Rb(HF)(H2PO4) (space group Pna2_1) / r²SCAN / highest polar LO phonon frequency 2883 1/cm
CaTcO3 (space group Pnma) / r²SCAN and HSE06 / highest polar LO phonon frequency 771 1/cm
NaLaFeWO6 (space group P21) / r²SCAN+U and HSE06 / highest polar LO phonon frequency 892 1/cm
LaGaF6 (space group Fm-3m) / r²SCAN (remark: has imaginary modes) / highest polar LO phonon frequency 599 1/cm
CaAlTaO5 (space group C2/c) / r²SCAN / highest polar LO phonon frequency 898 1/cm
SrAg(SeO3)2 (space group C2/c) / r²SCAN and HSE06 / highest polar LO phonon frequency 861 1/cm
YWN3 (space group P2_1/m) / r²SCAN / highest polar LO phonon frequency 964 1/cm
rhombohedral perovskite lanthanum aluminate / r²SCAN / highest polar LO phonon frequency 729 1/cm
SrMnHfN3 (space group P21/m) / r²SCAN+U and HSE06 / highest polar LO phonon frequency 773 1/cm
Hf3Ni4Sb4 (space group I-42m) / r²SCAN / highest polar LO phonon frequency 250 1/cm
Ba4Cu2O7 (space group P21/c) / r²SCAN / highest polar LO phonon frequency 611 1/cm
Ba2GeTe2S2 (space group P2_1/m) / r²SCAN and r²SCAN+rVV10 / highest polar LO phonon frequency 390 1/cm
BaGeSiS4 (space group P2_1/m) / r²SCAN and r²SCAN+rVV10 / highest polar LO phonon frequency 580 1/cm
Mg5(BO3)3F (space group Pnma) / r²SCAN / highest polar LO phonon frequency 1423 1/cm
Tl2Sn2S5 (space group C2/c) / r²SCAN and r²SCAN+rVV10 / highest polar LO phonon frequency 350 1/cm
yttrium sulfate (Y2(SO4)3) (space group R-3c) / r²SCAN / highest polar LO phonon frequency 1273 1/cm